DFT results

In experiments on MnSb2O4 (P42/mbc), the density is 5.31 g/cm³ (Pb3O4 type, X-ray density). r²SCAN predicts that MnSb2O4 (P42/mbc) has a mass per unit volume of 5.27 g/cm3, a decomposition energy ΔEd (compound minus competing phases) of 9 meV/atom and an E_coh per atom of 4.37 eV/atom.